AcMg2TaN4 (Pmn21) by r2SCAN meta-GGA → energy above hull 6 meV/atom, cohesive energy 5.57 eV/atom, density 6.90 g/cm³, formation energy with spin-orbit coupling -1.309 eV/atom
As2GaK2 (P2_1/c) by r2SCAN+rVV10 → electron density of states mass 1.9 m_e, effective density of conduction states at 300 K 6.7e+19 per cm³, distance to the next conduction band 0.00 eV, hole mass 2.1 m_e, hole density of states mass 2.6 m_e, effective density of valence states at 300 K 1.1e+20 per cm³